{"compound": "Tl3SbS3", "space_group": "R3m", "method": "r2SCAN+rVV10", "B/G ratio": 2.24, "longitudinal wave speed c_L [km s⁻¹]": 2.34, "transverse sound velocity [km s⁻¹]": 1.24, "average elastic wave velocity v_m [km s⁻¹]": 1.39, "θ_Debye [K]": 136, "minimum phonon thermal conductivity [W m⁻¹ K⁻¹]": 0.29}
{"compound": "Ce2RuRh3P4", "space_group": "P-4m2, tetragonal", "method": "r2SCAN meta-GGA", "cell volume per atom [Å^3/atom]": 16.4}
{"compound": "Rb2SiP4O13", "space_group": "P-1, triclinic", "method": "r2SCAN meta-GGA", "r2SCAN gap without SOC [eV]": 6.19}
{"compound": "RaMn2Cm2O7", "space_group": "I4/mmm, tetragonal", "method": "r2SCAN+U", "average atomic basin volume of radium from Bader analysis [Å^3]": 23.0, "average atomic basin volume of manganese from Bader analysis [Å^3]": 7.6, "mean atomic basin volume of curium from Bader analysis [Å^3]": 17.2, "average atomic basin volume of oxygen from Bader analysis [Å^3]": 12.3}
{"compound": "WRhB", "space_group": "Cmcm", "method": "r2SCAN meta-GGA", "electron occupation of the 5d subshell per tungsten atom": 4.8, "E_F-referenced center of mass of the occupied W 5d partial DOS [eV]": -3.82, "electron occupation of the 4d subshell per rhodium atom": 8.2, "E_F-referenced center of mass of the occupied Rh 4d partial DOS [eV]": -3.14, "electron occupation of the 2p subshell per boron atom": 2.6, "E_F-referenced center of mass of the occupied B 2p partial DOS [eV]": -5.91}
{"compound": "LaSc2Zn", "space_group": "P4/mmm", "method": "r2SCAN meta-GGA", "d(log moment)/d(log volume)": 0.55, "B [GPa]": 50.2}
{"compound": "CaNi2GeN", "space_group": "Cmcm, orthorhombic", "method": "r2SCAN meta-GGA", "principal component of the electric field gradient at the calcium site [×10²¹ V/m²]": 3.02, "electric field gradient asymmetry η at the calcium nucleus": 0.42, "Ca quadrupolar coupling constant C_Q (absolute value) [MHz]": 2.98, "highest zero-field quadrupole resonance frequency of the Ca nuclei [MHz]": 0.628, "principal component of the electric field gradient at the nickel site [×10²¹ V/m²]": 2.13, "electric field gradient asymmetry η at the nickel nucleus": 0.61}
{"compound": "Nb2VCo3", "space_group": "P63/mmc, hexagonal", "method": "r2SCAN meta-GGA", "average atomic basin volume of niobium from Bader analysis [Å^3]": 14.5, "average atomic basin volume of vanadium from Bader analysis [Å^3]": 10.4, "average atomic basin volume of cobalt from Bader analysis [Å^3]": 13.3}
{"compound": "Pd5InS", "space_group": "P4/mmm, tetragonal", "method": "r2SCAN meta-GGA", "average atomic basin volume of palladium from Bader analysis [Å^3]": 16.4, "average atomic basin volume of indium from Bader analysis [Å^3]": 14.6, "average atomic basin volume of sulfur from Bader analysis [Å^3]": 14.2}
{"compound": "BaGa2SiO6", "space_group": "C2/c, monoclinic", "method": "HSE06 hybrid DFT", "computed minimum direct energy gap [eV]": 4.89, "computed SOC-corrected band gap [eV]": 4.78}
{"compound": "Hf2Ti3Fe2", "space_group": "C2/m, monoclinic", "method": "r2SCAN meta-GGA", "max. atomic-sphere spin moment m_s [μ_B]": 1.16}
{"compound": "La2TiVS6", "space_group": "P21/c, monoclinic", "method": "r2SCAN meta-GGA", "n-type DOS effective mass [m_e]": 3.0, "CB effective density of states at 300 K [cm^-3]": 1.3e+20, "gap to the next-higher conduction band in the same spin channel [eV]": 0.01, "hole effective mass m_p* [m_e]": 3.4, "valence-band density-of-states effective mass [m_e]": 4.4, "effective valence band density of states (300 K) [cm^-3]": 2.4e+20}
{"compound": "SrCu2Ag", "space_group": "R3m, rhombohedral", "method": "r2SCAN meta-GGA", "closest Cu–Cu contact distance [Å]": 2.50, "NN Cu–Ag separation [Å]": 2.60, "NN Sr–Ag separation [Å]": 3.13}
{"compound": "Na2LaYF8", "space_group": "I-4m2", "method": "r2SCAN meta-GGA", "cell volume per atom [Å^3/atom]": 14.0}
{"compound": "TlMnVBr6", "space_group": "C2, monoclinic", "method": "r2SCAN+U+rVV10", "computed band gap [eV]": 0.78}
{"compound": "HgSbF6", "space_group": "P42/mcm, tetragonal", "method": "r2SCAN meta-GGA", "electron occupation of the 5d subshell per mercury atom": 10, "mean energy of the filled mercury 5d states measured from the valence band edge [eV]": -5.20, "electron occupation of the 5s subshell per antimony atom": 0.6, "mean energy of the filled antimony 5s states measured from the valence band edge [eV]": -10.25, "electron occupation of the 5p subshell per antimony atom": 0.8, "mean energy of the filled antimony 5p states measured from the valence band edge [eV]": -6.95}